Computed values

* La5Ni2Au [I4/mcm]: r2SCAN magnetic moment on the nickel atom 0.09 Bohr magnetons, magnetic moment on the gold atom 0.03 Bohr magnetons
* Ba3SrIrO6 [R-3c]: r2SCAN magnetic moment on the iridium atom 0.47 Bohr magnetons
* AlReCl8 [Cmcm]: r²SCAN+rVV10 magnetic moment on the rhenium atom 1.08 Bohr magnetons
* orthorhombic CaNiPd [Imma]: r2SCAN magnetic moment on the nickel atom 0.27 Bohr magnetons, magnetic moment on the palladium atom 0.05 Bohr magnetons